Computed values

* (10-10)-cut slab of B4 (wurtzite, P63mc) GaN with 6 cationic layers and vacuum on both sides, 2×1 supercell, 2 H₂O adsorbed on each surface per 33 Å² cell: r2SCAN on r2SCAN+rVV10 geometries (remark: not checked against measurements) E_rel (refs. bulk P63mc WZ and free H₂O, 0 K) -90.8 meV per cation